* ReO3-type UO<sub>3</sub>: r2SCAN mass per unit volume 6.69 g/cm3, E<sub>compound</sub> − E<sub>competing</sub> phases 19 meV per atom, cohesive energy 6.72 eV per atom; vs experiment: density = 6.69 g/cm³ (δ, cubic)
* Ti<sub>4</sub>C<sub>3</sub>N (space group R-3m): r2SCAN bulk modulus 271 GPa
* ThCuPSe (space group P3m1): HSE06, on the structure from r2SCAN electronic contribution to the relative permittivity at the HSE06 level 10.22
* Cd<sub>3</sub>Sb<sub>2</sub>O<sub>8</sub> (space group C2/m): Boltzmann equation in r2SCAN relative coherence contribution to the lattice thermal conductivity at 300 K (BTE, r2SCAN) 4.89 %, r2SCAN Boltzmann-transport lattice thermal conductivity anisotropy (highest/lowest direction) at 300 K 1.78, lowest directional κ<sub>L</sub> at 300 K (r2SCAN, phonon BTE) 4.59 W/m·K, mean relative phonon linewidth at 300 K (r2SCAN) 1.9 %, r2SCAN direction-averaged lattice thermal conductivity κ<sub>L</sub> at 300 K 6.57 W/m·K
* Nb<sub>4</sub>NiGe(1 0 3) slab (space group I422), non-spin-polarized: r2SCAN electron work function 4.1 eV
* PtAuTe4 (space group P-3m1), wavelength: 633, thickness: 10: r2SCAN+D4 minimum ħω_p over polarizations 3.39 eV, principal plasma energy ratio ħω_p,mid/ħω_p,max 1, reflectance (633 nm) 81 %, −Re(ε)/Im(ε) at a wavelength of 633 nm 1.38, lightness in CIE L*a*b* colour space 91, CIELAB a* -1
* Bi<sub>2</sub>SnS<sub>4</sub> (space group R-3m): HSE06 calculated energy gap 1.0 eV; vs experiment: Bi2SnS4 (hexagonal): band gap = 0.54 eV
* AgO<sub>2</sub>(1 1 1) slab (space group P4<sub>2</sub>/mnm): r2SCAN surface energy 0.4 J/m^2
* AlGeTaO6 (space group P42nm): r2SCAN bulk modulus 245 GPa
* Zn<sub>4</sub>P<sub>6</sub>N<sub>12</sub>S (space group I-43m): r2SCAN mass per unit volume 3.93 g/cm3, E<sub>compound</sub> − E<sub>competing</sub> phases -82 meV per atom, cohesive energy 4.45 eV per atom; vs experiment: density = 3.86 g/cm³ (cubic, X-ray density from lattice parameter)
* CaGe(BO<sub>3</sub>)<sub>2</sub> (space group R-3), temperature: 300: r2SCAN maximum directional lattice thermal conductivity at 300 K from the Boltzmann transport equation with r2SCAN 15.57 W/m·K, κ<sub>L</sub> (avg., isotopically pure, 300 K, r2SCAN-BTE) 13.56 W/m·K, proportion of heat-carrying phonon scattering due to four-phonon interactions in an r2SCAN BTE calculation at 300 K 3.6 %, r2SCAN BTE mean free path Λ<sub>50</sub> at 50% thermal conductivity accumulation at 300 K 49.2 nm, lattice thermal conductivity κ<sub>a</sub> at 300 K from r2SCAN BTE calculations 15.57 W/m·K, lattice thermal cond. κ<sub>latt</sub> ∥ b (T = 300 K, r2SCAN, Boltzmann eq.) 15.57 W/m·K
* ordered Rb<sub>0.25</sub>K<sub>0.75</sub>Si<sub>2</sub> (space group P6/mmm): r2SCAN spectral width of the transparent region above the lowest plasmon frequency 0.63 eV, hyperbolic bandwidth 1.06 eV, metric chroma (C*) 23, lightness in CIE L*a*b* colour space 42, CIELAB a* 3, CIELAB b* -22
* Ag3Hg2AsI4 (space group I-4m2): r2SCAN magnetic moment per atom 0.0 μ_B/atom
* Rh<sub>2</sub>Te(1 0 0) slab (space group Pnma): PBEsol electron work function 4.6 eV
* LiLuMg<sub>18</sub>Se<sub>16</sub>S<sub>4</sub> (space group P4/m): r2SCAN+rVV10 cell volume per atom 20 Å^3/atom
* NaAgSnS<sub>3</sub> (space group Cc), gap: G0W0, wavelength: 193, period: 100, width: 30, height: 150: r2SCAN with the gap of G0W0 from r2SCAN, with independent particles thin-film refractive index (n) at λ = 193 nm 2.29, film extinction coefficient at 193 nm 1.13